DFT results

crystal	symmetry	case	method	result
LuFeSi	P4/nmm	-	HSE06	density of states N(E) averaged over approximately EF ± 0.2 eV 0.484 states/eV per atom
Gd4PtHg2Ga	Pmmm	-	r2SCAN+SOC	density of states N(E) averaged over approximately EF ± 0.2 eV 0.726 states/eV per atom; largest single-site spin moment (m_max) 6.873 Bohr magnetons; maximum absolute local orbital moment 0.032 Bohr magnetons
NiAgPd₂Au₂	#156	-	HSE06	density of states N(E) averaged over approximately EF ± 0.2 eV 0.201 states/eV per atom; largest single-site spin moment (m_max) 1.021 Bohr magnetons
CaAuAs	#187	-	r2SCAN	density of states N(E) averaged over approximately EF ± 0.2 eV 0.235 states/eV per atom; average Fermi velocity 4.437 10⁵ m/s
ZrNiSi₃	#65	-	r2SCAN	density of states N(E) averaged over approximately EF ± 0.2 eV 0.199 states/eV per atom
La₂Au₆Tl	#164	-	r2SCAN	density of states N(E) averaged over approximately EF ± 0.2 eV 0.435 states/eV per atom; Hill-averaged shear modulus GH 18.55 GPa; Hill-averaged Young's modulus 52.02 GPa; elastic stiffness constant C11 102.7 GPa; elastic stiffness constant C12 70.39 GPa; elastic stiffness constant C13 83.33 GPa
Cs₂CrClBr₅	#107	+2.4% (001) biaxial strain	AM05	density of states N(E) averaged over approximately EF ± 0.2 eV 1.117 states/eV per atom; near-EF spin polarization 71.80 %; largest single-site spin moment (m_max) 2.404 Bohr magnetons
Sc₄ZnCuGa₂	#123	-	r2SCAN	density of states N(E) averaged over approximately EF ± 0.2 eV 0.662 states/eV per atom
Hf₄BC₃	#221	uniaxial strain ε = +2.4% along [111]	BLYP	density of states N(E) averaged over approximately EF ± 0.2 eV 0.279 states/eV per atom; ΔE vs. the undeformed cell 8.044 meV per atom; axial stress under uniaxial loading (tensile positive) 8.093 GPa
Ru₂Co₂Cu	#107	-	PBEsol	density of states N(E) averaged over approximately EF ± 0.2 eV 1.283 states/eV per atom; near-EF spin polarization 7.40 %; Hill-averaged shear modulus GH 132.5 GPa; Hill-averaged Young's modulus 338.1 GPa; elastic stiffness constant C11 438.2 GPa; elastic stiffness constant C12 125.9 GPa
2H-WSSe	-	-	LAK	density of states N(E) averaged over approximately EF ± 0.2 eV 0.319 states/eV per atom
TiNi₅Cu₂	#139	+1.6% (001) biaxial strain	HSE06	density of states N(E) averaged over approximately EF ± 0.2 eV 0.194 states/eV per atom; ΔE vs. the undeformed cell 2.378 meV per atom; average in-plane stress (tensile positive) 2.120 GPa
SrAu4Sb4	I4/m	-	HSEsol	density of states N(E) averaged over approximately EF ± 0.2 eV 0.203 states/eV per atom
YGa	#63	-	BEEF-vdW	density of states N(E) averaged over approximately EF ± 0.2 eV 0.853 states/eV per atom; average Fermi velocity 2.925 10⁵ m/s
AuAg₂Sn₄	#12	+3% (001) biaxial strain, out-of-plane dimension fixed	PBEsol	density of states N(E) averaged over approximately EF ± 0.2 eV 0.418 states/eV per atom; ΔE vs. the undeformed cell 19.31 meV per atom; average in-plane stress (tensile positive) 4.141 GPa
Ru₄CoAu₄	#139	-	r2SCAN	density of states N(E) averaged over approximately EF ± 0.2 eV 0.783 states/eV per atom; near-EF spin polarization -17.66 %; largest single-site spin moment (m_max) 2.210 Bohr magnetons